Formula  Space group  Case  Functional  Remark  Result
amorphous 1:4:1 indium-gallium-zinc oxide  -  Ga atom (bonded to 4 O; to 5 O without the defect; 2.23 Å from the defect) at interstitial H (charge -1; as a hydroxyl; nearest metals Ga at 2.2 Å, Ga at 2.7 Å, Ga at 2.7 Å, Ga at 2.8 Å and In at 3.0 Å)  r2SCAN  such values missed their lab check; a learned potential made the glass; metals trap two of the electrons, and in HSE06 such forms are almost never as stable as charge +1; includes a lasting rearrangement of the glass  ⁷¹Ga quadrupole coupling C_Q (eQV_zz/h) 11.7 MHz; quadrupolar asymmetry 0.11
gaseous RuH(C2H5)CpF(CO)  -  -  ωB97X-D3(BJ)  a species has a lower, rearranged form  μ 4.80 D
near-interface O vacancy in SiO<sub>2</sub>/Si(001)  -  0.0 Å into the Si from interface 1, total charge 0, reaction: among the atoms of Si-Si + HCl, a step that breaks Si-Si and Cl-H and forms Si-H, Si-H and Si-Cl  HISS + transition-state theory with a kT/h prefactor  one path at one site in one model; a more direct path may be much lower; not checked against measurements  log10 of the forward rate constant (s⁻¹) from the ZPE-corrected barrier at 125 °C -2.1; log10 of the forward rate constant (s⁻¹) from the ZPE-corrected barrier at 400 °C 4.2; log10 of the reverse-reaction rate per second with zero-point vibrational energy correction, 125 °C 6.0; log10 of the reverse-reaction rate per second with zero-point vibrational energy correction, 400 °C 9.0
magnesia (MgO)  -  Sc<sub>Mg</sub>-B<sub>Mg</sub> pair, charge -1, spin 1/2, about Cs symmetry, nucleus: Mg with 6 O at 2.05 to 2.12 Å, 3.31 Å from the atom with the most spin  DD-PBE0 on HSE06 geometries  -  ²⁵Mg quadrupolar coupling constant C<sub>Q</sub> -0.84 MHz; Voronoi atomic spin population ρ 0.005 electrons
interstitial H near the Al<sub>2</sub>O<sub>3</sub>–InP(001) interface (In-terminated InP)  -  9.1 Å into the InP from interface 1, the upper cation-terminated (001) face of InP against Al2O3, bonded to 1 P at charge +1, bonded to 1 In at charge -1  HSE06  one site in one model; one charge is only metastable; this method missed its lab check  (+1/0) charge transition level above the VBM of InP 1.56 eV; trap depth below the InP conduction band edge, +1/0 transition -0.24 eV; E<sub>t</sub> − E<sub>v</sub> (+1/0), a-Al<sub>2</sub>O<sub>3</sub> 3.36 eV; energy from the +1/0 transition level up to the amorphous Al<sub>2</sub>O<sub>3</sub> CBM 2.08 eV
ordered In<sub>0.5</sub>Al<sub>0.5</sub>P  P-4m2, No. 115  vanadium replacing In, with the pure elements as reservoirs  r2SCAN with HSE06 band edges  not checked against measurements  formation energy with the Fermi level at midgap 0.35 eV; lowest-formation-energy charge state at midgap 0.00 e
GaN(10-10), with one NH2 on each top Ga and one H on each top N  -  reaction N-H* + Ga(NMe2)3 → N-Ga(NMe2)2* + HNMe2 (first ligand exchange), 0.99 nm² cell  HSE06-D3(BJ)//r2SCAN+rVV10  r2SCAN+rVV10 missed its lab check on barriers; the path ends above the lowest product, and the step's own rise may be far lower  E<sub>a</sub>,overall incl. desorption (largest energy increase from any state to a later one) 1.85 eV
heterostructure of SiO<sub>2</sub> on 4H-SiC with (11-20) substrate orientation  -  Si atom (bonded to 1 H at 1.46 Å, 2 O at 1.63 to 1.64 Å and 1 C at 1.88 Å; 1.7 Å from the defect's centre; 0.7 Å into the amorphous SiO2 from the interface) at an O vacancy (charge +2; 1.7 Å into the amorphous SiO2 from the interface) in a stack  HSE06 ΔSCF  atoms' shifts narrowly missed their lab check; one small model of the interface; a bond of the stack has broken; the frozen core made Si's shifts 12% too large in test molecules  E<sub>B</sub>(Si 2p, with defect) − E<sub>B</sub>(Si 2p, same atom without defect) 0.50 eV